## ordered Sr0.5Ca0.5S (P4/mmm, no. 123), (001) plane strained biaxially by -1.5%
r2SCAN+D3(BJ) results
total energy per atom referenced to zero strain: 5.896 meV/atom
mean biaxial stress (tension positive): -2.528 GPa

## Cd1 Mg1 S1 Te1 (Pmm2, no. 25), (001) plane strained biaxially by -3%
r2SCAN results
total energy per atom referenced to zero strain: 8.035 meV/atom
mean biaxial stress (tension positive): -1.480 GPa

## InGa3AlN5 (R3m), +1.6% biaxial strain in the (0001) plane
PET-OMat-S (machine-learned potential) results
total energy per atom referenced to zero strain: 6.856 meV/atom
mean biaxial stress (tension positive): 5.412 GPa

## Ba3 O9 Sc2 Zr1 (P-3m1, no. 164), biaxially strained by +4.5% in the (11-20) plane, cell otherwise fixed
PBEsol results
remark: doubtful: two programs disagree under PBEsol
total energy per atom referenced to zero strain: 50.90 meV/atom

## Mo2 O6 Ti1 V1 (R3, no. 146), (0001) plane strained biaxially by +1.2%
PET-OMat-S (machine-learned potential) results
total energy per atom referenced to zero strain: 2.502 meV/atom
mean biaxial stress (tension positive): 2.801 GPa

## ordered Si0.5Ge0.5 (Fmmm, no. 69), (001) plane strained biaxially by -1.5%
r2SCAN results
total energy per atom referenced to zero strain: 5.194 meV/atom
mean biaxial stress (tension positive): -2.386 GPa

## Ag1 B2 Cu1 S2 Se2 (C2, no. 5), (010) plane strained biaxially by +1.6%
r2SCAN results
total energy per atom referenced to zero strain: 2.780 meV/atom
mean biaxial stress (tension positive): 1.654 GPa

## Ag2 Au1 Mg3 Pd6 (C2/m, no. 12), (001) plane strained biaxially by -0.8%
SevenNet-l3i5 (machine-learned potential) results
total energy per atom referenced to zero strain: 1.475 meV/atom
mean biaxial stress (tension positive): -1.853 GPa

## ordered Sn0.5Ge3.5C (I-4m2, no. 119), (100) plane strained biaxially by +2%
vdW-DF3-opt1 results
total energy per atom referenced to zero strain: 7.635 meV/atom
mean biaxial stress (tension positive): 2.791 GPa

## weberite-type La3TaO7, -3% [010] uniaxial strain
PET-MAD-S 1.6+D3(BJ) (machine-learned potential) results
total energy per atom referenced to zero strain: 5.504 meV/atom
σ (uniaxial, tension positive): -4.137 GPa

## Cl4 S1 Sc4 Se3 (Fmm2, no. 42), (001) plane strained biaxially by +2%
rVV10 results
total energy per atom referenced to zero strain: 7.283 meV/atom
mean biaxial stress (tension positive): 2.301 GPa

## Bi2 O2 Se1 (I4/mmm, no. 139), biaxially strained by +3% in the (110) plane, cell otherwise fixed
PET-MAD-S 1.6 (machine-learned potential) results
total energy per atom referenced to zero strain: 18.49 meV/atom
mean biaxial stress (tension positive): 4.920 GPa

## GaNbO4 (C2/m), +4.5% biaxial strain in the (010) plane, other dimensions held
r2SCAN results
total energy per atom referenced to zero strain: 56.33 meV/atom
mean biaxial stress (tension positive): 13.90 GPa

## scheelite CaWO4, under +2.25% shear between [001] and [110]
PBEsol results
total energy per atom referenced to zero strain: 0.591 meV/atom
shear stress component: 0.658 GPa

## Hg1 S3 Te1 Zn3 (R3m, no. 160), -1.6% [1-100] uniaxial strain
PBEsol results
remark: doubtful: the cells may differ in a second way, such as a distortion that only some of them made, so their differences needn't come from the stated change
total energy per atom referenced to zero strain: -0.544 meV/atom
σ (uniaxial, tension positive): -0.208 GPa

## Mg2 Si1 (Fm-3m, no. 225), under uniaxial strain of +2.4% in the [001] direction, other dimensions fixed
r2SCAN results
total energy per atom referenced to zero strain: 4.735 meV/atom
σ (uniaxial, tension positive): 2.932 GPa